Computed values

formula & symmetry & system & theory & remark & result \\
\hline
c-silicon & - & Zn–Co complex (Zn(Si)–Co(i)) & hybrid DFT (HSE06) & - & transition level above valence band (+1/0) 0.07 eV; transition level below conduction band (+1/0) 1.07 eV; transition level above valence band (0/-1) 0.37 eV; transition level below conduction band (0/-1) 0.77 eV \\
zinc selenite & #62 & native Zn interstitial & hybrid DFT (HSE06) & further charges may be stable & transition level above valence band (+2/+1) 2.79 eV; transition level below conduction band (+2/+1) 2.38 eV; transition level above valence band (+1/0) 3.34 eV; transition level below conduction band (+1/0) 1.84 eV \\
BaCuScTe2Se & #63 & missing Cu atom & r²SCAN+rVV10 with HSE06 band edges & - & transition level above valence band (0/-1) 0.01 eV; transition level below conduction band (0/-1) 1.00 eV \\
wurtzstannite copper zinc tin sulfide & - & Cu antisite on the Zn site & r²SCAN with HSE06 band edges & - & transition level above valence band (0/-1) 0.11 eV; transition level below conduction band (0/-1) 1.11 eV \\
α-calcium silicon nitride & - & native N interstitial & hybrid DFT (HSE06) & further charges may be stable & transition level above valence band (-1/-3) 3.67 eV; transition level below conduction band (-1/-3) 1.08 eV \\
Ti3O3N2 & #8 & substitutional Al impurity at the Ti site, site 2a at 0 0 0 & hybrid DFT (HSE06) & further charges may be stable & transition level above valence band (0/-1) 0.65 eV; transition level below conduction band (0/-1) 2.32 eV \\
AgCd2InSe4 & #121 & missing Se atom & DD-RSH-CAM & further charges may be stable & transition level above valence band (+2/0) 0.95 eV; transition level below conduction band (+2/0) 0.69 eV \\
orthorhombic-I hafnium dioxide & #61 & substitutional Al impurity at the Hf site & r²SCAN with HSE06 band edges & - & transition level above valence band (+3/+1) 0.48 eV; transition level below conduction band (+3/+1) 5.49 eV; transition level above valence band (+1/-1) 1.31 eV; transition level below conduction band (+1/-1) 4.66 eV \\
Cd2Ge2As3P & #5 & substitutional O impurity at the As site, site 4c at 0.25 0.26 0.72 & r²SCAN+rVV10 with HSE06 band edges & further charges may be stable & transition level above valence band (+1/-1) 0.39 eV; transition level below conduction band (+1/-1) 0.42 eV \\
Ba2OSe & #31 & native Se interstitial & DD-RSH-CAM & further charges may be stable & transition level above valence band (0/-2) 2.40 eV; transition level below conduction band (0/-2) 1.23 eV \\
Na5Hf2F13 & #12 & substitutional Ta impurity at the Hf site & hybrid DFT (HSE06) & - & transition level above valence band (+1/0) 6.26 eV; transition level below conduction band (+1/0) 2.76 eV; transition level above valence band (0/-1) 8.03 eV; transition level below conduction band (0/-1) 0.99 eV \\
CaAgSbTe3 & #11 & native Te interstitial & r²SCAN+rVV10 with HSE06 band edges & - & transition level above valence band (+2/+1) 0.52 eV; transition level below conduction band (+2/+1) 0.70 eV; transition level above valence band (+1/0) 0.55 eV; transition level below conduction band (+1/0) 0.67 eV; transition level above valence band (0/-2) 0.88 eV; transition level below conduction band (0/-2) 0.34 eV \\